Crystal  Space group  Functional  Result
NiV₆P  P3, #143  r2SCAN  mass per unit volume 6.645 g/cm3; mean nearest-neighbour distance 2.353 Å; lattice parameter along the a axis 6.545 Å; unit cell dimension c 7.989 Å
Sc2PSe  Pmmn  r2SCAN  mass per unit volume 4.229 g/cm3; mean nearest-neighbour distance 2.613 Å; lattice parameter along the a axis 3.797 Å; lattice constant b 5.365 Å; unit cell dimension c 7.704 Å; P-site bond length averaged over the 6 nearest neighbours 2.623 Å
Rb2AgYF6  Fm-3m  HSE06  mass per unit volume 4.129 g/cm3; mean nearest-neighbour distance 2.402 Å; lattice parameter along the a axis 9.185 Å; Ag-site bond length averaged over the 6 nearest neighbours 2.438 Å
Ru₄Ag₃InCo₂  Amm2, #38  r2SCAN  mass per unit volume 10.47 g/cm3; mean nearest-neighbour distance 2.659 Å; lattice parameter along the a axis 3.985 Å; lattice constant b 3.984 Å; unit cell dimension c 19.19 Å; Ru-site bond length averaged over the 13 nearest neighbours 2.787 Å